{"compound": "ScHf2B6", "space_group": "P6/mmm", "method": "r²SCAN", "shortest B–B distance [Å]": 1.81, "first-neighbor distance r(Sc–B) [Å]": 2.51, "first-neighbor distance r(Hf–B) [Å]": 2.52}
{"compound": "LaFeN3", "space_group": "P2_1/m", "method": "r²SCAN", "shortest N–N distance [Å]": 1.26, "first-neighbor distance r(Fe–N) [Å]": 1.78, "first-neighbor distance r(La–N) [Å]": 2.50}
{"compound": "Y5Ni2In", "space_group": "I4/mcm", "method": "r²SCAN", "shortest Ni–Ni distance [Å]": 2.73, "first-neighbor distance r(Y–Ni) [Å]": 2.86, "first-neighbor distance r(Y–In) [Å]": 3.28}
{"compound": "NaGeO(AsO4)", "space_group": "C2/c", "method": "r²SCAN", "first-neighbor distance r(As–O) [Å]": 1.69, "first-neighbor distance r(Ge–O) [Å]": 1.79, "first-neighbor distance r(Na–O) [Å]": 2.26}
{"compound": "Ni2PtSb6", "space_group": "P-31m", "method": "r²SCAN", "first-neighbor distance r(Ni–Sb) [Å]": 2.53, "first-neighbor distance r(Pt–Sb) [Å]": 2.70}
{"compound": "Mn3O4", "space_group": "C2/m", "method": "r2SCAN+U", "first-neighbor distance r(Mn–O) [Å]": 1.88}
{"compound": "Ni3Si", "space_group": "P63/mmc", "method": "r²SCAN", "first-neighbor distance r(Ni–Si) [Å]": 2.43}
{"compound": "PuTaN3", "space_group": "Pnma", "method": "r²SCAN", "first-neighbor distance r(Ta–N) [Å]": 2.06, "first-neighbor distance r(Pu–N) [Å]": 2.29}
{"compound": "Sr2Cu3Al6", "space_group": "P-62m", "method": "r²SCAN", "first-neighbor distance r(Cu–Al) [Å]": 2.44, "first-neighbor distance r(Sr–Cu) [Å]": 3.24}
{"compound": "Y2NiGe3", "space_group": "Pmm2", "method": "r²SCAN", "first-neighbor distance r(Ni–Ge) [Å]": 2.27, "shortest Ge–Ge distance [Å]": 2.47, "first-neighbor distance r(Y–Ge) [Å]": 2.97, "first-neighbor distance r(Y–Ni) [Å]": 2.98}
{"compound": "Pd6InTe2", "space_group": "P-62m", "method": "r²SCAN", "first-neighbor distance r(Pd–Te) [Å]": 2.63, "first-neighbor distance r(Pd–In) [Å]": 2.67}
{"compound": "Sr2Au5Zn5", "space_group": "Pmmm", "method": "r²SCAN", "first-neighbor distance r(Au–Zn) [Å]": 2.66, "shortest Au–Au distance [Å]": 2.83, "first-neighbor distance r(Sr–Au) [Å]": 3.13}
{"compound": "VMnP2", "space_group": "Pmc2_1", "method": "r²SCAN", "first-neighbor distance r(Mn–P) [Å]": 2.35, "first-neighbor distance r(V–P) [Å]": 2.40}
{"compound": "Ca2Rh3PdGe4", "space_group": "P-4m2", "method": "r²SCAN", "first-neighbor distance r(Rh–Ge) [Å]": 2.43, "first-neighbor distance r(Pd–Ge) [Å]": 2.50, "first-neighbor distance r(Ca–Rh) [Å]": 3.21}
{"compound": "ScTiNi4Al2", "space_group": "P4/mmm", "method": "r²SCAN", "first-neighbor distance r(Ni–Al) [Å]": 2.51, "first-neighbor distance r(Ti–Ni) [Å]": 2.51, "first-neighbor distance r(Sc–Ni) [Å]": 2.63}
{"compound": "Fr3TiF6", "space_group": "Immm", "method": "r2SCAN+U", "first-neighbor distance r(Ti–F) [Å]": 1.97, "first-neighbor distance r(Fr–F) [Å]": 2.87}